DFT (r2SCAN) run on BaMg2PtAg in I4mm finished: plasma frequency = 4.53 eV, Fermi velocity vF (rms) = 6.58 ×10⁵ m/s, ρλ = 17.1 ×10⁻¹⁶ Ω m², plasma frequency along the direction where it is lowest = 4.39 eV, max. plasma freq. = 4.80 eV, best-axis ρλ = 16.5 ×10⁻¹⁶ Ω m²